Computed values

| Formula | System | Method | Remark | ⁶⁷Zn C_Q [MHz] | EFG tensor asymmetry |
|---|---|---|---|---|---|
| a-InGaZnO₄ model prepared by cooling at 3 K/ps | Zn atom (bonded to 4 O; 3.36 Å from the defect) at interstitial H (charge -1; as H on metal; nearest metals Zn at 1.6 Å, Zn at 1.8 Å, Ga at 3.0 Å, Zn at 3.4 Å and Zn at 3.4 Å) | r2SCAN | such values missed their lab check; a learned potential made the glass; usually not the lowest form at this charge; includes a lasting rearrangement of the glass | 24.9 | 0.48 |